Cu2MgSbS4 (I-42m) was studied in DFT-r2SCAN, where its mean Bader charge (Cu) equals 0.56 e, its mean Bader charge (Mg) equals 1.67 e, its mean Bader charge (Sb) equals 1.26 e and its mean Bader charge (S) equals -1.01 e.
Rb3TiCl6 (C2/c) was studied in r²SCAN+U+rVV10, where its mean Bader charge (Rb) equals 0.87 e, its mean Bader charge (Ti) equals 1.94 e and its mean Bader charge (Cl) equals -0.76 e.
Ti4FeCu (P4/mmm) was studied in DFT-r2SCAN, where its mean Bader charge (Ti) equals 0.66 e, its mean Bader charge (Fe) equals -1.52 e and its mean Bader charge (Cu) equals -1.13 e.
Within r²SCAN+U, ZnFe2AsO4 (C2/c) is found to have a mean Bader charge (Zn) of 1.26 e, a mean Bader charge (Fe) of 1.43 e, a mean Bader charge (As) of 1.10 e and a mean Bader charge (O) of -1.31 e.
Within r²SCAN+rVV10, Ag3IrBr7 (Cm) is found to have a mean Bader charge (Ag) of 0.54 e, a mean Bader charge (Ir) of 0.73 e and a mean Bader charge (Br) of -0.34 e.
Within r²SCAN+rVV10, C13H8ClNO3 (P-1) is found to have a mean Bader charge (C) of 0.11 e, a mean Bader charge (H) of 0.07 e, a mean Bader charge (O) of -0.70 e, a mean Bader charge (N) of 0.36 e and a mean Bader charge (Cl) of -0.22 e.
Within DFT-r2SCAN, YSc3Ag4 (P4/mmm) is found to have a mean Bader charge (Y) of 1.56 e, a mean Bader charge (Sc) of 1.55 e and a mean Bader charge (Ag) of -1.55 e.
Ba3Cr2NbO9 (P-3m1) was studied in r²SCAN+U, where its mean Bader charge (Ba) equals 1.58 e, its mean Bader charge (Cr) equals 1.98 e, its mean Bader charge (Nb) equals 2.78 e and its mean Bader charge (O) equals -1.27 e.
Within DFT-r2SCAN, ScTiRh4Al2 (P4/mmm) is found to have a mean Bader charge (Sc) of 1.58 e, a mean Bader charge (Ti) of 1.54 e, a mean Bader charge (Rh) of -1.64 e and a mean Bader charge (Al) of 1.73 e.
CuS (P63mc) was studied in DFT-r2SCAN, where its mean Bader charge (Cu) equals 0.66 e and its mean Bader charge (S) equals -0.66 e.
Within r²SCAN+rVV10, MnTi2Te6 (C2/m) is found to have a mean Bader charge (Mn) of 0.87 e, a mean Bader charge (Ti) of 1.49 e and a mean Bader charge (Te) of -0.64 e.
Within DFT-r2SCAN, PdInSn3 (C2/m) is found to have a mean Bader charge (Pd) of -0.88 e, a mean Bader charge (In) of 0.33 e and a mean Bader charge (Sn) of 0.18 e.
Within r²SCAN+U, Cu3MgNi4O12 (Im-3) is found to have a mean Bader charge (Cu) of 1.31 e, a mean Bader charge (Mg) of 1.80 e, a mean Bader charge (Ni) of 1.52 e and a mean Bader charge (O) of -0.98 e.
NaCl-type GdTe was studied in r²SCAN+rVV10, where its mean Bader charge (Gd) equals 1.50 e and its mean Bader charge (Te) equals -1.50 e.
Within r²SCAN+U, Ba3Fe2RhO9 (P-3m1) is found to have a mean Bader charge (Ba) of 1.60 e, a mean Bader charge (Fe) of 1.88 e, a mean Bader charge (Rh) of 1.91 e and a mean Bader charge (O) of -1.16 e.
RbCrGeSe3 (P21/m) was studied in r²SCAN+rVV10, where its mean Bader charge (Rb) equals 0.81 e, its mean Bader charge (Cr) equals 1.28 e, its mean Bader charge (Ge) equals 0.57 e and its mean Bader charge (Se) equals -0.88 e.